{"formula": "BaPtIrGe₂", "sg": "I4̄m2", "case": "neutral vacant Ge site (VGe), calculated in a cell of 25 atoms", "xc": "r2SCAN+SOC", "DOS near EF (about ±0.4 eV) [states/eV per atom]": 0.331}
{"formula": "GdInO₃(001) surface", "sg": "Pnma", "case": "film thickness 8.3 Å", "xc": "HSE06", "calculated band gap [eV]": 3.33}
{"formula": "Mg5NiZn4", "sg": "P4/mmm", "case": "(110) surface, 9.0 Å film", "xc": "r2SCAN", "remark": "doubtful: the cells may differ in a second way, such as a distortion that only some of them made, so their differences needn't come from the stated change", "surface energy per unit area [J/m^2]": 0.91}
{"formula": "CuFeCoSn2", "sg": "Pmma", "xc": "r2SCAN", "remark": "doubtful", "maximum zone-centre vibrational frequency of the computational cell [cm-1]": 271.2}
{"formula": "AgIn₃P₂Te₂", "sg": "P4̄m2", "xc": "PET-MAD-S 1.6 (machine-learned potential)", "bulk modulus B [GPa]": 52}
{"formula": "SrBiO₃(112̄0) surface", "sg": "R3̄", "case": "film thickness 6.1 Å", "xc": "HSE06", "valence band maximum below the vacuum level [eV]": 6.03}
{"formula": "ScIrO₄(001) surface", "sg": "P2₁/c", "case": "film thickness 10.5 Å", "xc": "PBEsol", "vacuum work function [eV]": 5.53}
{"formula": "Pb2CoTeO6", "sg": "C2/m", "case": "neutral O vacancy (site 2 of 2), 30-atom cell", "xc": "PBEsol", "total spin moment per cell [μB]": 9, "largest atomic spin magnetic moment [μB]": 2.437}
{"formula": "Al₂Te₅", "sg": "C2/m", "case": "2D sheet, 3 monolayers", "xc": "rVV10", "calculated Eg^dir [eV]": 1.037}
{"formula": "LaCN2F", "sg": "Cmcm", "case": "(100) surface, 7.7 Å film", "xc": "HSE06", "surface energy per unit area [J/m^2]": 0.60}
{"formula": "CsCuC2", "sg": "P42/mmc", "case": "N substituting for C, 1 in 16", "xc": "PBEsol", "remark": "doubtful", "total spin moment per cell [μB]": 0.247, "largest atomic spin magnetic moment [μB]": 0.012}
{"formula": "Fr3Cu3Sb2", "sg": "R-3m", "xc": "PET-MAD-S 1.6 (machine-learned potential)", "bulk modulus B [GPa]": 24}